6-layer stack of WS2 in AbA CaC AbA CaC AbA BcB stacking, atomic planes listed from the bottom, A/B/C for anions and a/b/c for cations
functional: rev-vdW-DF2
remark: not checked against measurements
atom-averaged electrostatic potential of layer 2 minus that of layer 1 (counting from the bottom): 68.4 mV
atom-averaged electrostatic potential of layer 3 minus that of layer 2 (counting from the bottom): -59.8 mV
atom-averaged electrostatic potential of layer 4 minus that of layer 3 (counting from the bottom): 59.9 mV
atom-averaged electrostatic potential of layer 5 minus that of layer 4 (counting from the bottom): -60.8 mV
atom-averaged electrostatic potential of layer 6 minus that of layer 5 (counting from the bottom): -68.8 mV